| formula | space group | theory | largest spin moment within a sphere [μB] |
|---|---|---|---|
| CsCrH3 | P63/mmc | DFT-r2SCAN | 2.83 |